LaAuAl₄Si₂ [R3̄m, No. 166] / DFT (r2SCAN) / principal component of the electric field gradient at the gold site: 6.38 ×10²¹ V/m² / η_Q(Au): 0.00